Calculated properties

monoclinic FePd<sub>3</sub>Au (001) surface (C2/c), 4.5 Å slab | EAM (force field) | surface energy: 1.4 J/m2
trigonal Ba<sub>2</sub>NH (11-20) surface (P-3m1), 5.8 Å slab | SCAN (remark: doubtful: it includes the strain energy of another functional's geometry) | surface energy: 0.6 J/m2
orthorhombic Al<sub>2</sub>BiSbO<sub>8</sub> (100) surface (Cmmm), 9.6 Å slab | r2SCAN | surface energy: 2.0 J/m2
orthorhombic K<sub>2</sub>MgH<sub>3</sub>F (010) surface (Immm), 10.1 Å slab | HSE06 | surface energy: 0.4 J/m2
Au2Sb (P63/mmc), (0001) surface, 17.1 Å film | TM | surface energy: 1.4 J/m2
Mg2SiO4 (Fddd), (010) surface, 9.3 Å film | r2SCAN | surface energy: 0.9 J/m2
tetragonal La<sub>2</sub>Rh<sub>2</sub>Bi (100) surface (P4/mbm), 3.8 Å slab | PET-OMAD-S (machine-learned potential) | surface energy: 0.9 J/m2
monoclinic CsZnI<sub>3</sub> (001) surface (C2/m), 12.3 Å slab | r2SCAN | surface energy: 0.1 J/m2